DFT results

Task: estimate the r2SCAN result for NiMn2Se4 [Fd-3m].
Answer: magnetization M 0.86 μ_B/atom

Task: estimate the r2SCAN result for ThTe2Se [P21/m].
Answer: magnetization M 0.00 μ_B/atom

Task: estimate the PBE result for EuGe [Cmcm].
Answer: magnetization M 3.56 μ_B/atom

Task: estimate the r2SCAN+rVV10 result for Ni5V2O8F4 [C2/m].
Answer: magnetization M 0.00 μ_B/atom

Task: estimate the r2SCAN result for GaThTaO6 [Cm].
Answer: magnetization M 0.00 μ_B/atom

Q: What does r2SCAN give for SrAuAs [P63/mmc]?
A: The magnetization M is 0.00 μ_B/atom.

Q: What does r2SCAN give for Ti2CSe [P63/mmc]?
A: The magnetization M is 0.00 μ_B/atom.

Q: What does HSE06 give for orthorhombic-II ZrO2?
A: The magnetization M is 0.00 μ_B/atom.

Task: estimate the r2SCAN+rVV10 result for BeSiTe3 [C2/m].
Answer: magnetization M 0.00 μ_B/atom

Task: estimate the r2SCAN+U result for MgMnCl4 [Fdd2].
Answer: magnetization M 0.00 μ_B/atom

Task: estimate the r2SCAN+rVV10 result for Y8Ge3I8 [P2/m].
Answer: magnetization M 0.00 μ_B/atom

Task: estimate the r2SCAN result for UCoB2 [Pnma].
Answer: magnetization M 0.61 μ_B/atom

Q: What does PBE give for BPO3F2 [Cc]?
A: The magnetization M is 0.00 μ_B/atom.

Q: What does r2SCAN give for Ni2PdP [Cmcm]?
A: The magnetization M is 0.00 μ_B/atom.

Task: estimate the r2SCAN+rVV10 result for LaCoB [P4/nmm].
Answer: magnetization M 0.13 μ_B/atom

Q: What does HSE06 give for HgWO4 [I41/a]?
A: The magnetization M is 0.00 μ_B/atom.

Task: estimate the r2SCAN result for MgV2Mo [Fm-3m].
Answer: magnetization M 0.00 μ_B/atom

Q: What does r2SCAN give for NaAg2TaO4 [P2/c]?
A: The magnetization M is 0.00 μ_B/atom.

Task: estimate the r2SCAN result for Mn2NiSb2 [P-6m2].
Answer: magnetization M 0.00 μ_B/atom

Task: estimate the r2SCAN result for AcRu2Ga2 [I4/mmm].
Answer: magnetization M 0.00 μ_B/atom

Q: What does r2SCAN give for In2SiF6 [Fm-3m]?
A: The magnetization M is 0.00 μ_B/atom.

Task: estimate the r2SCAN result for Na3Os4O12 [R-3m].
Answer: magnetization M 0.00 μ_B/atom

Q: What does HSE06 give for Na2WTcO6 [C2/m]?
A: The magnetization M is 0.00 μ_B/atom.

Task: estimate the r2SCAN+U+rVV10 result for O3-LiCoO2.
Answer: magnetization M 0.00 μ_B/atom

Task: estimate the r2SCAN+rVV10 result for AuInO2 [R-3m].
Answer: magnetization M 0.00 μ_B/atom

Q: What does r2SCAN give for NaEuPO4 [Ama2] (remark: the magnetic order is undecided)?
A: The magnetization M is 1.00 μ_B/atom.

Q: What does r2SCAN+rVV10 give for MnGaSb2O6 [P1] (remark: the magnetic order is undecided)?
A: The magnetization M is 0.40 μ_B/atom.

Task: estimate the PBE result for BaMnSiO4 [P63].
Answer: magnetization M 0.00 μ_B/atom

Task: estimate the r2SCAN result for K2MgPuO6 [Fm-3m].
Answer: magnetization M 0.00 μ_B/atom

Task: estimate the r2SCAN result for MnPt(CN)3 [P-1].
Answer: magnetization M 0.00 μ_B/atom

Q: What does r2SCAN give for Nb2GaN [P63/mmc]?
A: The magnetization M is 0.00 μ_B/atom.

Q: What does r2SCAN+rVV10 give for BaBiSe2F [P4/nmm]?
A: The magnetization M is 0.00 μ_B/atom.